We ran TASK on r2SCAN geometries on rutile GeO2 (P42/mnm) with Sn on 6.25% of the Ge sites (2.2×10²¹ cm⁻³) (periodic array of neutral dopants, at the undoped r2SCAN lattice, no spin-orbit coupling) (remark: not checked against measurements) and found that its number of free carriers per dopant in the host's bands is 0.00.

When GaN (P63mc) with As on 6.25% of the N sites (2.7×10²¹ cm⁻³) (periodic array of neutral dopants, at the undoped r2SCAN lattice, no spin-orbit coupling) is calculated with HSE06 on r2SCAN geometries (remark: not checked against measurements), the number of free carriers per dopant in the host's bands is 0.00, the theoretical band gap of the undoped host is 3.199 eV and the theoretical gap between the doped cell's filled and empty bands (at the sampled k-points) is 1.911 eV.

We ran TASK on r2SCAN geometries on the β polymorph of Ga₂O₃ (C2/m) with 6.3×10²⁰ thallium atoms per cm³ in place of 1.67% of its gallium atoms (neutral dopants periodically arranged on C_s sites with 6-fold oxygen coordination, undoped lattice constants from r2SCAN, SOC omitted) (remark: not checked against measurements; another form is close in energy, and other methods may prefer it) and found that its number of free carriers per dopant in the host's bands is 0.00.

When InP (F-43m) with 6.25% of the In atoms replaced by B (1.2×10²¹ cm⁻³) (ordered neutral dopants, r2SCAN+rVV10 lattice parameters of the pristine host, spin-orbit coupling neglected) is calculated with DFT (r2SCAN) (remark: not checked against measurements), the number of free carriers per dopant in the host's bands is 0.00.

When Ge (Fd-3m) substitutionally doped with 1.4×10²¹ cm⁻³ Ti (3.12 at.%) (neutral dopants in a periodic supercell, undoped r2SCAN lattice parameters, without SOC, CBM taken at L) is calculated with HSE06 on r2SCAN geometries (remark: not checked against measurements), the number of free carriers per dopant in the host's bands is 0.00.

When hexagonal AlN (P63mc) with Se substituting for 2.78% of the N atoms (1.3×10²¹ cm⁻³) (neutral dopant array, unrelaxed cell (undoped r2SCAN lattice), site symmetry m, SOC off) is calculated with HSE06 on r2SCAN geometries (remark: not checked against measurements; one dopant per cell can't show mixed charge states), the number of free carriers per dopant in the host's bands is 0.00.

When α-Ga2O3 (R-3c) with W on 3.12% of the Ga sites (1.3×10²¹ cm⁻³) (periodic array of neutral dopants, at the undoped r2SCAN lattice, site symmetry 3, no spin-orbit coupling) is calculated with DFT (r2SCAN) (remark: not checked against measurements; one dopant per cell can't show mixed charge states), the number of free carriers per dopant in the host's bands is 0.00.

We ran LAK on r2SCAN geometries on Si₃Ge (P-4m2) with a substitutional N concentration of 2.5×10²⁰/cm³ (2.08% of Ge lattice sites) (ordered alloy host, neutral dopants in a periodic supercell, lattice fixed at undoped r2SCAN values, C_s site, without spin-orbit coupling) (remark: not checked against measurements; another form is close in energy, and other methods may prefer it; one dopant per cell can't show mixed charge states) and found that its number of free carriers per dopant in the host's bands is 0.00.

When C-doped cubic BN (F-43m) with 1.56% of the B sites substituted (1.3×10²¹ cm⁻³) (ordered doping, neutral 3m-symmetry centers, lattice parameters constrained to undoped r2SCAN values, excluding spin-orbit coupling) is calculated with LAK on r2SCAN geometries (remark: not checked against measurements; one dopant per cell can't show mixed charge states), the number of free carriers per dopant in the host's bands is 0.00.

We ran TASK on r2SCAN geometries on heavily S-doped 4H-SiC (P6_3mc) with 2.78% substitution on the C sublattice (1.3×10²¹ cm⁻³) (dopants neutral and periodically repeated, site with 4 Si nearest neighbours (hexagonal), cell held at the undoped r2SCAN lattice, Wyckoff site symmetry m, SOC off) (remark: not checked against measurements; another form is close in energy, and other methods may prefer it; one dopant per cell can't show mixed charge states) and found that its number of free carriers per dopant in the host's bands is 0.00.

We ran DFT (r2SCAN) on heavily doped BP (F-43m) with 1.56% substitution of P by O ([O] = 6.7×10²⁰ cm⁻³) (ordered doping, neutral 3m-symmetry centers, lattice parameters constrained to undoped r2SCAN values, excluding spin-orbit coupling) (remark: not checked against measurements; one dopant per cell can't show mixed charge states) and found that its number of free carriers per dopant in the host's bands is 0.00.

We ran LAK on r2SCAN geometries on Si₃Ge (P-4m2) with a substitutional N concentration of 3.8×10²⁰/cm³ (3.12% of Ge lattice sites) (ordered alloy host, neutral dopants in a periodic supercell, lattice fixed at undoped r2SCAN values, C_s site, without spin-orbit coupling) (remark: not checked against measurements; another form is close in energy, and other methods may prefer it; one dopant per cell can't show mixed charge states) and found that its number of free carriers per dopant in the host's bands is 0.00.

We ran HSE06 on r2SCAN geometries on C2/m β-Ga₂O₃ with 4.17% Lu-for-Ga substitution (1.6×10²¹ dopants per cm³) (neutral dopants periodically arranged on C_s sites with 6-fold oxygen coordination, undoped lattice constants from r2SCAN, SOC omitted) (remark: not checked against measurements) and found that its number of free carriers per dopant in the host's bands is 0.00, its theoretical band gap of the undoped host is 4.149 eV and its theoretical gap between the doped cell's filled and empty bands (at the sampled k-points) is 4.298 eV.

We ran HSE06 on r2SCAN geometries on thallium-doped diamond (Fd-3m, 1.56% of C sites substituted, 2.8×10²¹ cm⁻³) (regularly spaced neutral dopants, constrained to the pristine r2SCAN cell, no SO coupling) (remark: not checked against measurements; one dopant per cell can't show mixed charge states) and found that its number of free carriers per dopant in the host's bands is 0.00.

We ran TASK on r2SCAN geometries on SiGe (F-43m) with O on 6.25% of the Si sites (1.5×10²¹ cm⁻³) (ordered alloy, periodic array of neutral dopants, at the undoped r2SCAN lattice, site symmetry mm2, no spin-orbit coupling) (remark: not checked against measurements; the host is distorted throughout the cell; another form is close in energy, and other methods may prefer it; one dopant per cell can't show mixed charge states) and found that its number of free carriers per dopant in the host's bands is 0.00.

We ran HSE06 on r2SCAN+rVV10 geometries on hexagonal MoS₂ (2H, P63/mmc) with 6.25% F occupancy of the S site (2.3×10²¹ F atoms/cm³) (bulk layered crystal, periodic neutral dopants, undoped r2SCAN+rVV10 lattice, site symmetry m, no SOC) (remark: not checked against measurements; another form is close in energy, and other methods may prefer it; one dopant per cell can't show mixed charge states) and found that its number of free carriers per dopant in the host's bands is 0.00.